First-principles data

Within HSE06 hybrid DFT, a Si dangling bond (backed by three Si, a centre of the Pb family) near the interface of Si2N2O on Si(001) (0.9 Å into the Si from interface 1, Fermi level at the VBM of Si, against H2 molecules) (remark: one site in one model; not checked against measurements) is found to have a formation energy from the H-passivated site (charge +1) of 0.84 eV, a formation energy from the H-passivated site (charge 0) of 0.97 eV and a formation energy from the H-passivated site (charge -1) of 2.07 eV.
A Zn atom (bonded to 4 O; to 5 O without the defect; 2.66 Å from the defect) at an O vacancy holding one H (charge -1; as H on metal; the missing O was bonded to 1 In, 1 Ga and 2 Zn; nearest metals Ga at 1.9 Å, Zn at 2.0 Å, In at 2.2 Å, Zn at 2.7 Å and Ga at 3.5 Å) in low-density amorphous InGaZnO₄ (5.53 g/cm³) was studied in LAK on r2SCAN geometries (remark: such values missed their lab check; a learned potential made the glass; it may ionize in a larger cell; metals trap two of the electrons, and in HSE06 such forms are almost never as stable as charge +1), where its quadrupole coupling C_Q of ⁶⁷Zn equals -15.8 MHz.
the reactant complex of the gas-phase oxidative addition Pt(PF3)3 + Si2H6 → Pt(SiH3)2(PF3)3 (singlet) was studied in ωB97X-D3(BJ), where its entropy at 298 K and 1 bar relative to the separated reactants equals -163.1 J/(mol K), its Pt-H distance (additional bond between the two reactants) equals 1.67 Å, its Pt-H Mayer bond order (additional bond between the two reactants) equals 0.46 and its total Hirshfeld charge on the first reactant's atoms equals 0.13 e.
Within rev-vdW-DF2//r2SCAN+rVV10, the reaction OH(surface) + 1/2 F2(g) → F(surface) + 1/2 O2(g) + 1/2 H2(g) on α-cristobalite SiO₂(101) with 4.9 single silanols per nm², after replacing 4.9 OH per nm² by F (1.63 nm² cell) (remark: not checked against measurements) is found to have a mean reaction energy (from zero up to this coverage) of -0.59 eV.
the isolated neutral He–Ta diatomic system (lowest electronic state found) was studied in scalar-relativistic r2SCAN, where its highest occupied orbital energy (1.4 Å apart) equals -4.23 eV, its highest occupied orbital energy (1.5 Å apart) equals -4.21 eV, its highest occupied orbital energy (1.6 Å apart) equals -3.08 eV, its highest occupied orbital energy (1.8 Å apart) equals -3.11 eV, its highest occupied orbital energy (2 Å apart) equals -4.30 eV and its highest occupied orbital energy (2.2 Å apart) equals -4.38 eV.
Within r2SCAN with HSE06 band edges, a Sb_Sn center in cassiterite (SnO₂) (in the growth that favours it most, with chemical potentials relative to the elements of -0.57 eV for Sb and -1.69 eV for Sn) (remark: not checked against measurements) is found to have a formation energy with Fermi level at valence band top (charge +1) of -2.78 eV and a formation energy with Fermi level in mid gap of -1.36 eV.
an adsorbed Ru atom on Si-terminated RuSi(210) (CsCl type) (ideal cut, lowest-energy termination) was studied in r2SCAN meta-GGA (remark: this method missed its lab check on pure metals' adatoms; uses lower magnetic states in which it wasn't relaxed; this ideal face wouldn't be stable in equilibrium), where its migration barrier (along [001]) equals 1.28 eV and its activation energy of diffusion, formation plus migration (along [001], stoichiometric crystal at 300 °C) equals 2.39 eV.
Within B2GP-PLYP-D3(BJ)//ωB97X-D3(BJ), the gas-phase dissociative ionization e⁻ + MnI(CO)4 → Mn(CO)4⁺ + I + 2 e⁻ (remark: not checked against measurements; a ground state's spin is unsure) is found to have a thermochemical threshold energy at 0 K of 10.77 eV.
Within harmonic transition-state theory on r2SCAN+rVV10//rev-vdW-DF2, Hf(NH₃)_ads → Hf_ads + NH₃_ads on Hf/N-terminated HfN(100) (remark: the same calculation in rev-vdW-DF2 missed its lab check on barriers; the program warned about an electronic state) is found to have a log10 of the forward rate constant in s⁻¹ (200 °C) of 5.2, a log10 of the forward rate constant in s⁻¹ (300 °C) of 6.4, a log10 of the forward rate constant in s⁻¹ (400 °C) of 7.2 and a log10 of the backward rate constant in s⁻¹ (300 °C, per site at unit coverages) of 7.5.
The reaction OH* → O* + H* (decomposition of an adsorbed fragment; the group's H moves to a surface Si atom that is two bonds from its site, and its O atom bonds to a surface Si atom that is bonded to its site) at the two atoms of one dimer (Si-OH and Si-H) on otherwise clean Si(001)-(2×1) surface (2.36 nm² cell) was studied in r2SCAN+rVV10 (remark: its electronic state is in doubt), where its zero-point correction to the activation barrier (from the start of the path) equals -0.15 eV.
Sb-substituted polar orthorhombic Hf₀.₅Zr₀.₅O₂ with Sb on 6.25% of cation sites and 1.56% of the O sites vacant to compensate it (stress-free, one quasi-random Hf15Zr15Sb2O63 cell, single domain, axis 1 the long one and 3 along the polarization as counted from fluorite) was studied in r2SCAN meta-GGA (remark: not checked against measurements), where its piezoelectric constant e33 equals -1.16 C/m², its piezoelectric constant e31 equals -1.79 C/m², its piezoelectric constant e32 equals -1.45 C/m², its piezoelectric constant e15 equals -0.34 C/m² and its piezoelectric constant e24 equals 0.65 C/m².
Geᵢ migration in rock-salt MgO (path: the lowest for long-range travel, charge +2) was studied in r2SCAN meta-GGA (remark: not checked against measurements), where its lowest principal value of the saddle's elastic dipole less the ground state's orientation average (positive if it expands the crystal) equals -8.8 eV, its middle principal value of the saddle's elastic dipole less the ground state's orientation average (positive if it expands the crystal) equals 6.2 eV and its highest principal value of the saddle's elastic dipole less the ground state's orientation average (positive if it expands the crystal) equals 14.0 eV.
SiClN(CH₃)₂ on the Si-terminated (111) surface of NiSi₂ was studied in rev-vdW-DF2, where its shortest bond from adsorbate N to surface Si equals 2.00 Å, its shortest bond from adsorbate Si to surface Si equals 2.40 Å, its shortest bond from adsorbate Si to surface Ni equals 2.45 Å, its C-N bond length within the adsorbate equals 1.49 Å, its N-Si bond length within the adsorbate equals 1.90 Å and its Si-Cl bond length within the adsorbate equals 2.12 Å.
Within DFT (PBEsol), an Alᵢ center in anatase (TiO₂) (in the lowest form on its migration path) (remark: not checked against measurements) is found to have a lowest principal value of the elastic dipole (positive if it expands the crystal) (charge +3, Fermi level at the valence band top) of 10.5 eV, a middle principal value of the elastic dipole (positive if it expands the crystal) (charge +3, Fermi level at the valence band top) of 14.7 eV and a highest principal value of the elastic dipole (positive if it expands the crystal) (charge +3, Fermi level at the valence band top) of 16.2 eV.
I⁻ production by DEA to gas-phase VI₃ with VI₂ as the neutral fragment was studied in CCSD(T)//ωB97X-D3(BJ) (remark: not checked against measurements; some of this molecule's thresholds have a large triples correction), where its thermochemical threshold energy at 0 K equals -0.83 eV.
Si–N bond cleavage by F⁻ in the silicon nitride cluster model Si(OH)₃-NH₂ in aqueous solution (no further explicit waters, etchant at 1 mol/L, associative path) was studied in r2SCAN-D4/SMD//B3LYP-D4 (remark: this method missed its lab check; with so few waters the separated reactants lie too high, so the etchant seems too reactive), where its Gibbs energy of the reactant complex relative to the separated reactants (25 °C) equals -41.8 kJ/mol, its Gibbs energy of the first transition state relative to the separated reactants (Si-F forms, 25 °C) equals 12.6 kJ/mol, its Gibbs energy of the intermediate relative to the separated reactants (adduct, 25 °C) equals -30.6 kJ/mol and its Gibbs energy of the product complex relative to the separated reactants (25 °C) equals -83.4 kJ/mol.
Within scalar-relativistic Hartree-Fock, the isolated neutral H–V diatomic system (lowest electronic state found, head-on collision, by centre-of-mass energy) (remark: not checked against measurements) is found to have a distance of closest approach (at 1000 eV) of 0.1445 Å and a distance of closest approach (at 3000 eV) of 0.0697 Å.
One NH3 molecule in OSG network (SiCOH) of composition Si₃₀C₁₀O₅₅H₃₀ with a third as many CH3 groups as silicon atoms (at one cell's bottleneck, centred 1.92 Å from the nearest atom of the undisturbed glass, closest contact N to H 2.20 Å) was studied in r2SCAN+rVV10 (remark: the glass is a bond-switching model), where its length of the hop over the barrier equals 6.0 Å, its largest net move of an atom of the glass in the hop over the barrier equals 0.1 Å, its barrier of that single hop from its shallower side (at coarser settings) equals 0.31 eV and its barrier of that single hop from its deeper side (at coarser settings) equals 0.32 eV.
Within a collision-limit estimate on r2SCAN-D4//PBE0-D3(BJ), the gas-phase reaction Ta(NtBu)(OMe)3 → Ta(NtBu)(OMe)2 + OMe (remark: not checked against measurements) is found to have a log10 of an upper bound on the high-pressure rate constant in s⁻¹ (200 °C) of -29.2, a log10 of an upper bound on the high-pressure rate constant in s⁻¹ (300 °C) of -20.4 and a log10 of an upper bound on the high-pressure rate constant in s⁻¹ (400 °C) of -14.3.
Within PBE0-D3(BJ), the gas-phase reaction ZrCl3(OMe) → ZrHCl3 + HCHO (remark: not checked against measurements) is found to have a reaction enthalpy at 298 K of 299.7 kJ/mol and a reaction entropy at 298 K and 1 bar of 152 J/(mol K).
interstitial O in amorphous In-Ga-Zn oxide (In:Ga:Zn = 1:1:4) (at a site where it rests at charge 0 as a peroxide ion, with O bonded to Zn at 2.00 Å, In at 2.23 Å, and O bonded to Zn at 1.97 Å, Zn at 1.98 Å, Fermi level at the conduction band minimum, against ½O2) was studied in HSE06 (relaxed in HSE06) (remark: a learned potential made the glass; not checked against measurements, and a related check on crystals missed; one site in one model), where its formation energy (charge 0) equals 0.74 eV.
the gas-phase reaction [InPh3]2 → 2 InPh3 was studied in r2SCAN-D4//PBE0-D3(BJ) (remark: not checked against measurements), where its dissociation enthalpy at 298 K equals 92.7 kJ/mol.
Pd on Al's site in alpha-Al2O3 (R-3c) (in its lowest form at each charge) was studied in HSE06 hybrid DFT (remark: not checked against measurements), where its relaxation volume (charge +1, Fermi level at the valence band top) equals 5.2 Å³, its relaxation volume (charge +1, Fermi level at the conduction band bottom) equals 13.4 Å³, its slope of the formation energy with tensile biaxial strain in the (001) plane (charge +1, Fermi level at the valence band top) equals -52 meV/% and its slope of the formation energy with tensile strain under uniaxial stress along [100] (charge +1, Fermi level at the valence band top) equals -18 meV/%.
Cu at the Σ7 symmetric tilt GB with (321) boundary plane and [1̄11] rotation axis in fcc Rh (one solute atom per 0.81 nm²) was studied in r2SCAN meta-GGA (remark: not checked against measurements; the host has moments that may be an artifact), where its free-surface segregation energy from a substitutional site in bulk Rh (negative if bound) (solute at its most stable site on either fracture surface) equals -0.73 eV.